Simulation summary

Hf4CN3 in C2/m, started as C2/m (form 2); DFT (PBE) (remark: doubtful: it includes the strain energy of another functional's geometry); energy relative to the C2/m (form 1) structure: -5.55 meV/atom